Calculated properties

formula & case & theory & remark & emission linewidth at 0 K for electron capture by the +2 charge state [eV] \\
\hline
4H-carborundum & complex formed by a vanadium dopant on a Si site and a missing C atom, on the hexagonal site of C and the quasi-cubic site of Si, magnetic moment 1 μB at charge +2 and 2 μB at charge +1, metastable configuration at charge +1 & HSE06 & such values missed their lab check & 0.38 \\